LDA + Landauer transport run on Mn substituting for Si at the Σ9 (221)[1-10] symmetric tilt grain boundary in fluorite CoSi2, 2.36 solute atoms per nm² (remark: the same calculation in r2SCAN missed its lab check on pure metals' clean boundaries; what a magnetic solute adds depends strongly on the functional; may not be converged) finished: solute-induced increase in specific grain boundary resistance = 0.78 fΩ m², AR = 2.66 fΩ m², mean electron reflection probability = 68.6 %, areal Landauer conductance = 0.2581 ×10¹⁵ S/m²
r2SCAN + Landauer transport run on symmetric Σ5 [001] tilt grain boundary on the (210) plane of CsCl-type RuAl containing Ru in place of Al, 2.51 at/nm² of solute (remark: this method missed its lab check on pure metals' clean boundaries; the functionals differ on the solute's moment; may not be converged) finished: solute-induced increase in specific grain boundary resistance = 0.3 fΩ m², AR = 2.10 fΩ m², mean electron reflection probability = 73.8 %, areal Landauer conductance = 0.3505 ×10¹⁵ S/m²